Simulation summary

formula  system  functional  shortest Ag-S distance [Å]  deformation energy of the sheet [eV]
single Ag atom on free-standing monolayer 1H-WS₂ with one S of the top layer substituted by O  at the transition state for passing through  r2SCAN+rVV10  2.41  8.05